Calculations on MoO2Cl2 adsorbed on clean TiC (100) facet (surface cell area 1.21 nm²) with r2SCAN+rVV10 yield a shortest distance from the molecule's Mo to the surface's C of 1.89 Å, a shortest distance from the molecule's O to the surface's Ti of 2.00 Å, a shortest distance from the molecule's Cl to the surface's Ti of 2.55 Å, an elongation of the molecule's most stretched Mo-Cl bond on adsorption of 10 % and a net Bader charge of the adsorbed molecule of -1.05 e.